First-principles data

| Formula | Space group | Case | Functional | Remark | Vertical emission energy if radiative (electron capture at charge 0) [eV] | Vertical photoionization energy (electron release from charge -1) [eV] | Vertical emission energy if radiative (hole capture at charge -1) [eV] | Vertical photoionization energy (hole release from charge 0) [eV] |
|---|---|---|---|---|---|---|---|---|
| α-quartz SiO$_2$ | P3$_2$21, no. 154 | copper-for-silicon substitution (CuSi), net spin moment: 3 μB for charge 0, 2 μB for charge -1 | DD-r²SCAN | such values missed their lab check | 5.41 | 8.62 | 1.96 | 5.17 |